Calculated properties

At the PBEsol on rescaled r²SCAN geometries level, a free-standing 0.8 nm thick (100) film of Al2Cu (space group I4/mcm, no. 140) (8 atomic planes, both surfaces truncated at the Al plane 1.09 Å above the next Al plane, ordered array of 3.5 Cl adatoms per nm² on the upper surface, current in the [010] direction at 300 K) (remark: not checked against measurements) shows a ballistic conductance per width of 8.38 G₀/nm, a ballistic conductance per cross-sectional area of 0.810 ×10¹⁵ S/m², a ratio to the bulk's ballistic conductance per area of 0.849, a ratio to the bulk's conductivity (at the same constant relaxation time) of 0.707 and a ratio to the clean film's ballistic conductance (along the same crystal direction) of 1.06. According to r2SCAN meta-GGA, a free-standing 1.86 nm thick (100) film of AlSc (space group Pm-3m, no. 221) (conduction along [010] at 300 K, 11 layers of atoms, each face ending in aluminum) (remark: not checked against measurements) has a ballistic conductance per width (Fermi level shifted by -0.2 eV) of 10.1 G₀/nm, a ballistic conductance per width (Fermi level shifted by -0.1 eV) of 9.66 G₀/nm, a ballistic conductance per width (Fermi level shifted by +0.1 eV) of 8.19 G₀/nm and a ballistic conductance per width (Fermi level shifted by +0.2 eV) of 8.19 G₀/nm. According to PBEsol + non-self-consistent spin-orbit coupling on rescaled r²SCAN geometries, a free-standing 1.09 nm thick (112) film of NbP (space group I41md, no. 109) (thickness: 10 atomic layers, non-equivalent faces, top termination: Nb, top-side adsorbate: O (ordered, 3.4 atoms/nm²), T = 300 K, J ∥ [11-1]) (remark: not checked against measurements) has a ballistic conductance per width (Fermi level shifted by -0.2 eV) of 1.74 G₀/nm, a ballistic conductance per width (Fermi level shifted by -0.1 eV) of 2.29 G₀/nm, a ballistic conductance per width (Fermi level shifted by +0.1 eV) of 2.07 G₀/nm and a ballistic conductance per width (Fermi level shifted by +0.2 eV) of 2.60 G₀/nm. According to PBEsol + non-self-consistent spin-orbit coupling on rescaled r²SCAN geometries, a free-standing 1.18 nm thick (100) film of AlMo3 (space group Pm-3n, no. 223) (9-atomic-layer slab, Al/Mo termination on both surfaces, T = 300 K, transport along the higher-conductivity in-plane <100> direction) (remark: not checked against measurements) has a ballistic conductance per width (Fermi level shifted by -0.2 eV) of 11.2 G₀/nm, a ballistic conductance per width (Fermi level shifted by -0.1 eV) of 11.7 G₀/nm, a ballistic conductance per width (Fermi level shifted by +0.1 eV) of 12.1 G₀/nm and a ballistic conductance per width (Fermi level shifted by +0.2 eV) of 11.9 G₀/nm.